Simulation summary

Within HSE06 hybrid DFT, a Sc-on-Mg substitution next to a Sc-on-Mg substitution (ScMg–ScMg) in MgO [Fm3̄m, cubic] (charge state 0, spin S = 1, roughly D2h local symmetry) is found to have a net spin magnetization summed over all Mg sites of 0.13 electrons, a net spin magnetization summed over all O sites of 0.37 electrons and a net spin magnetization summed over all Sc sites of 1.50 electrons.
Within r²SCAN-D4//ωB97X-D3(BJ), gaseous RhI4 (name: rhodium tetraiodide) (remark: not checked against measurements; a ground state's spin is unsure; this method's vertical and adiabatic electronic energies are in an impossible order, so at least one is poor) is found to have a first adiabatic ionization energy (cation relaxes to a rearranged structure) of 9.04 eV.
Within PBEsol ΔSCF on r²SCAN geometries, a Nb-on-Hf substitution next to a missing O atom (NbHf–VO) in monoclinic HfO₂ [P2₁/c, monoclinic] (charge +1, on the O site with 4 Hf at 2.14 to 2.25 Å, atom: Hf with 6 O at 2.04 to 2.20 Å, 2.2 Å from the defect) (remark: such values missed their lab check, which had only other elements; the frozen core may make Hf's shifts 10 to 20% too large) is found to have a ΔE_B(Hf 4f) relative to the perfect crystal of -0.18 eV.
Within optB88-vdW//rev-vdW-DF2, C(ads) on Ir(111) predosed with O to 5.8 atoms per nm² (lateral cell area: 1.03 nm²) (remark: the same calculation in rev-vdW-DF2 missed its lab check on clean surfaces) is found to have a formation energy relative to CH₄(g) and H₂(g) of 1.98 eV and a change in E_ads with respect to the pristine surface (positive = less strongly bound) of 0.52 eV.
Within rev-vdW-DF2, H₂O adsorbed on the (0001) surface of Ru precovered with 3.1 Me-amd per nm² (1.59 nm² cell, Me-amd: N,N'-dimethylacetamidinate) (remark: this method missed its lab check on clean surfaces; the clean surface's cell may differ in width) is found to have a change in E_ads with respect to the pristine surface (positive = less strongly bound) of 0.16 eV.
Within ωB97X-D3(BJ), the gas-phase adduct of W(NH₂)F₅ with NH₃ preceding protonolysis to W(NH₂)₂F₄ and HF (spin-zero state) is found to have a d(H–F) for the bond formed by the reaction of 2.20 Å and a H–F Mayer BO (bond made in the reaction) of 0.00.
Within r²SCAN with HSE06 band edges, a Ce-on-Ga substitution (CeGa) in CuAu-ordered Ga₀.₅Al₀.₅As (chemically ordered alloy) (remark: not checked against measurements) is found to have a highest thermodynamically stable charge state of 1 e and a lowest thermodynamically stable charge state of 0.00 e.
Within HSE06 ΔSCF, an added Ge atom (bonded to 3 N at 1.78 to 1.80 Å; 1.2 Å into the GaN from the interface at the Ga face (0001) of GaN) at a Ga dangling bond (backed by three N) with Ge in place of the Ga (charge +2; 1.2 Å into the GaN from the interface at the Ga face (0001) of GaN) in a stack of SiO2 on the polar faces of GaN (remark: atoms' shifts narrowly missed their lab check; one small model of the interface) is found to have a Ge 2p XPS chemical shift relative to the free GeH₄ molecule (solid referred to the valence band edge of GaN, molecule to the vacuum level) of -5.96 eV.
Within LAK ΔSCF on r²SCAN geometries, a Ga atom (with a share of the trapped electrons; neighbours O at 1.85, 1.85 and 2.03 Å; nearest metal Ga at 2.49 Å; 1.55 Å from the defect) at an O vacancy holding one H (charge -1; as H on metal; the missing O was bonded to 2 Ga and 1 Zn; nearest metals Ga at 1.5 Å, Ga at 1.5 Å, Zn at 2.0 Å, Zn at 3.8 Å and In at 3.8 Å) in amorphous InGaZnO₄ (a-InGaZnO₄) (remark: not checked against measurements; a learned potential made the glass; metals trap two of the electrons, and in HSE06 such forms are almost never as stable as charge +1; without the cell's charged background, about 0.2 eV higher per unit of positive charge) is found to have a Ga 2p binding energy relative to the average for gallium in the defect-free film of -0.56 eV.
Within r²SCAN+rVV10, an α-In2Se3-type monolayer of In2Se2Te (Se-In-Te-In-Se from the bottom) (uniform polarization reversal at fixed lattice, at the transition state) (remark: not checked against measurements) is found to have a longest In-Te distance for 6-coordinate In of 3.23 Å.
Within harmonic transition-state theory on RPBE//rev-vdW-DF2, the reaction ScCp2Cl* → ScCp2* + Cl* on Al/Sc-terminated Al3Sc(111) precovered with 2.5 (Cp) per nm² (lateral cell area: 2.03 nm²) (remark: the surface itself rearranges; any barrier to entering the layer is left out; may be too fast, as any rise to the separated fragments isn't counted) is found to have a log10 of the unblocked reaction probability per gas-surface encounter at 300 °C (no blocking by the layer) of -17.3.
Within PBEsol on r²SCAN geometries, vacancy-mediated migration of Rh in Re [P6₃/mmc, hexagonal] (replacing rhenium, with a rhenium-site vacancy as its partner) (remark: the same calculation in r2SCAN missed its lab check on differences between solutes) is found to have an activation energy for diffusion including vacancy formation, thermal equilibrium vacancies of 5.60 eV and an extrinsic diffusion activation energy (fixed vacancy concentration) of 2.11 eV.